Computed values

Compound, System, Method, Remark, Transition-state energy referenced to the reactants at infinite separation [eV], Activation energy E_a referenced to the adsorbed state [eV], "E_TS(inhibited) − E_TS(uninhibited), each at its best site [eV]"
amorphous HfO2 surface bearing 6.7 OH groups per nm², "reaction O-H* + Hf(NMe2)4 → O-Hf(NMe2)3* + HNMe2 (Hf(NMe2)4 = tetrakis(dimethylamido)hafnium) at a full inhibitor layer of pinacolborane (bound by HBpin + H* → BC6H12O2* + H2; 3.3 per nm²), surface cell area 1.19 nm²", optB88-vdW//r2SCAN+rVV10, "not checked against measurements; from a constrained structure, not a true saddle; one patch of a glass that a learned potential made", 5.78, 6.72, 7.80